Within revPBE, cubic potassium tantalum bismuth oxide (K2TaBiO6) (Fm-3m) (remark: doubtful: it includes the strain energy of another functional's geometry) is found to have an energy of mixing from KTaO3 and KBiO3 in the Pm-3m structure of 10.25 meV/atom.